Simulation summary

Formula & Space group & Functional & Result \\
\hline
PtRh2Te6 & P-31m & r2SCAN+rVV10 & average Bader charge of Pt -0.46 e; average Bader charge of Rh -0.21 e; average Bader charge of Te 0.15 e \\
orthorhombic Zr-Ni-Rh-Pt compound ZrNiRhPt & Pmmm, #47 & DFT-r2SCAN & volume magnetization μ0M 0.12 T; spin polarization P at the Fermi energy -66 % \\
rhombohedral lanthanum zinc zirconium oxide (La2ZnZrO6) & R-3, #148 & DFT-r2SCAN & atomic volume 13.3 A^3/atom \\
monoclinic CsHS3 & P2_1, #4 & r2SCAN+rVV10 & atomic volume 26.6 A^3/atom \\
C4H20B20Te4 & P-1 & r2SCAN + spin-orbit coupling & energy separation of the spin-split valence bands 0.00 meV; valence-band spin-splitting constant 0.00 eV Å; conduction-electron spin splitting 0.00 meV; linear spin-splitting coefficient of the conduction band 0.00 eV Å \\
cubic Nb-Fe-Co-In compound NbFeCoIn & F-43m, #216 & DFT-r2SCAN & density of states at the Fermi energy 0.42 per eV per atom \\
Mg4Zn2In & R-3m & DFT-r2SCAN & L* 93; CIELAB red-green coordinate a* -1; b* coordinate in CIELAB colour space 2; CIELAB chroma C* 3 \\
cubic barium hafnium zirconium selenide (Ba2HfZrSe6) & Fm-3m, #225 & r2SCAN+rVV10 shifted to the HSE06 gap & coefficient of direct absorption for 589 nm light 19 per μm; η_max of an ideal 0.5 μm thick solar cell (direct transitions only) 16.7 % \\
monoclinic CeCm3(PO4)4 & Cm, #8 & r2SCAN+U & net magnetic moment 6 μB per formula unit; volume magnetization μ0M 0.22 T \\
Pd12AuSn3 & P4/mmm & DFT-r2SCAN & ρ × λ (worst axis) 16.9 ×10⁻¹⁶ Ω m² \\
tetragonal Ta-Mn-Co compound Ta2MnCo9 & P4/mmm, #123 & DFT-r2SCAN & absolute local spin moment on Ta including SOC 0.27 μ_B; absolute local spin moment on Mn including SOC 3.51 μ_B; total spin magnetic moment with spin-orbit coupling 13.10 μB per formula unit \\
monoclinic C8H7O2RbTe & P2_1/c, #14 & r2SCAN+rVV10 & compression modulus 13 GPa \\
C5H6O2 & P212121 & r2SCAN+rVV10 & E(VB) − E(VB−1) 0.00 eV \\
monoclinic C3H2F3N3S & P2_1/c, #14 & r2SCAN+rVV10 & formation energy -0.56 eV per atom \\
monoclinic La4CrOS6 & Cm, #8 & DFT-HSE06 & calculated minimum direct band gap 2.12 eV \\
AuTlSb & Pna21 & r2SCAN+rVV10 & modulus of elasticity in shear 18.5 GPa; E 50.4 GPa; transverse contraction ratio 0.36; volumetric mass density 11.1 g/cm^3; bulk modulus under hydrostatic loading 61.9 GPa; universal anisotropy index A^U 0.48 \\